First-principles data

[DFT (PBEsol)] ScZrPd6 (space group Fm-3m): resistivity at 300 K of a square wire 8 nm wide, with spin-orbit coupling = 16.0 μΩ cm
[DFT (PBEsol)] ordered Hf0.75Zr0.25C (space group Pm-3m): resistivity at 300 K of a square wire 8 nm wide, with spin-orbit coupling = 46.2 μΩ cm